First-principles data

[transition-state theory on r2SCAN+rVV10 (no better than guessing on published processes)] bare Ru(0001) versus β-Si3N4(0001) with 6.0 Cl and 6.0 NH per nm², initial uptake of tricarbonyl(trimethylenemethane)ruthenium with no inhibitor, precursor at 10 Pa (remark: this method missed its lab check on sticking probabilities; first steps on ideal surfaces, not a film's selectivity; this approach missed its lab check on selectivity; uptake on Ru(0001) may be too high): log10(r(Ru(0001))/r(chlorinated Si3N4)) at 150 °C = 21.9, log10(r(Ru(0001))/r(chlorinated Si3N4)) at 250 °C = 18.3, log10(r(Ru(0001))/r(chlorinated Si3N4)) at 350 °C = 15.9